## amorphous InGaZnO₄ bearing 6.9 OH groups per square nanometer, Si atom (in Cl4HOSi2; bonded to O, Cl and Si, and to O of the surface) of the adsorbed product of the step O-Si(SiCl3)Cl2* + H2O → O-Si(SiCl3)Cl(OH)* + HCl (earlier: Si2Cl6 binds at O-H and loses Cl as HCl; SiCl3 = trichlorosilyl), adsorbate coverage of 0.86 per nm²
r2SCAN+rVV10 results
remark: one small patch, and a learned potential made the glass; the surface is metastable, as it has a lower form; the product may have lower forms
bond length Si-O: 1.60 Å
bond length Si-Cl: 2.11 Å
bond length Si-Si: 2.33 Å
bond length Si-O (to the surface): 1.60 Å
height above the adsorbate-free surface's top heavy atom: 0.8 Å